When CH2 adsorbed on Mo(110) already carrying 3.6 PF3 adsorbates per square nanometre (slab area 1.12 × 10⁻¹⁴ cm² per cell) is calculated with RPBE//rev-vdW-DF2 (remark: the same calculation in rev-vdW-DF2 missed its lab check on clean surfaces), the formation energy relative to CH4(g) and H2(g) is 0.52 eV and the adsorption energy difference from the bare surface (positive if weaker) is -0.19 eV. We ran r2SCAN+rVV10//rev-vdW-DF2 on CHCHCCHCH2CHC adsorbed on the Pt(111) surface (remark: the same calculation in rev-vdW-DF2 missed its lab check) and found that its formation energy relative to CH4(g) and H2(g) is 6.62 eV. When Ru(PF3) on Ru/Si-terminated RuSi(110) (CsCl type) with 6.2 P/nm² precoverage (slab area 0.97 × 10⁻¹⁴ cm² per cell) is calculated with r2SCAN+rVV10//rev-vdW-DF2 (remark: the same calculation in rev-vdW-DF2 missed its lab check on clean surfaces), the formation energy relative to Ru(s), HF(g), PH3(g) and H2(g) is -2.57 eV and the adsorption energy difference from the bare surface (positive if weaker) is -1.01 eV. When Hf on Si's site near the interface of HfO2 on Si(001) (1.3 Å into the Si from interface 2, the lower (001) face of Si against HfO2, at a site bonded to 4 Si, Fermi level at the VBM of Si, against hcp Hf and Si) is calculated with r2SCAN meta-GGA (remark: one site in one model; includes a wider rearrangement of the stack; its depth differs with its charge; not checked against measurements), the defect formation energy in charge state +1 is 1.95 eV.